Computed values

At the DFT (r2SCAN) level, the substitutional Ag-Cl pair (both on Cu sites) in Cu (Fm-3m, No. 225) (108-site supercell, 2.82 Å apart, on lattice sites 2.53 Å apart, sharing no host neighbours) shows an excess relaxation volume of the pair over the two separated defects combined of 0.2 Å³, a largest displacement among the host lattice atoms of 0.15 Å, a QTAIM atomic charge q(Ag) of -0.12 e, a d_min(Ag-Cu) of 2.59 Å, a displacement of Ag from the ideal lattice site of 0.00 Å and a QTAIM atomic charge q(Cl) of -0.60 e.